DFT results

Formula, Space group, Functional, Remark, Result
Zn6MgS6Se, R3m, DFT-HSE06, -, theoretical E_g (direct) 2.798 eV
KAgO2, Pmmm, DFT-HSE06, -, electron effective mass m* 0.73 mₑ
LiIrPb2O6, R3, DFT-PBEsol, -, cell volume per atom 12 Å³/atom
FeMn2Si, I4/mmm, DFT-PBEsol, doubtful, cell volume per atom 11 Å³/atom
V3C, Pnma, DFT-PBEsol, without LO-TO splitting, ω_max(Γ) 643 1/cm
Ga3PAs2, I-4m2, PBEsol+D3, -, lowest zone-center optical phonon frequency (negative if imaginary) 69.61 1/cm
CoCaGe, P4/nmm, SevenNet-l3i5 (machine-learned potential), doubtful: it relaxed to a cell whose proportions differ from the given one's by over 8%, elastic stiffness c44 14.27 GPa; Hill-averaged Poisson ratio 0.219; longitudinal sound speed in the polycrystalline material 3.436 km s⁻¹; polycrystalline transverse sound velocity 2.062 km s⁻¹; Debye temperature from elastic wave velocities 245.5 K
CdKCl2Br, P4/mmm, PET-OMAD-S+D3(BJ) (machine-learned potential), -, formation energy -1.5 eV atom⁻¹